HSE06 run on YNaSSe in No. 65 finished: lowest optical phonon at the zone centre (negative if imaginary) = 48.88 cm⁻¹
r2SCAN run on Pt2NiCuAl2 in No. 160, sheared by +4.5% between the [1-100] and [11-20] axes finished: lowest optical phonon at the zone centre (negative if imaginary) = 63.73 cm⁻¹